DFT results

Compound  Symmetry  Case  Theory  Result
orthorhombic K2FeC4O4  Fddd  -  r²SCAN  density 2.23 g/cm³; energy above competing phases 335 meV/atom; cohesive energy 5.34 eV/atom
ScTi4N5  C2/m  -  r²SCAN  volume 9.8 Å³ per atom
orthorhombic intermetallic BaCaBi3  Pnna  (101) surface plane  r²SCAN  adsorption energy of whole NH3 in r2SCAN -0.89 eV
Y3MgO  Pm-3m  -  r²SCAN  shear modulus 53 GPa; Young's modulus 127 GPa